Computed values

When a Zn atom (bonded to 4 O at 1.88 to 2.02 Å) in amorphous Ga-Zn-O with Ga:Zn = 2:1 (melt-quench model no. 1, without defects) is calculated with r2SCAN with semicore states (remark: such values missed their lab check; a learned potential made the glass), the QCC C_Q for Zn-67 is -22.8 MHz.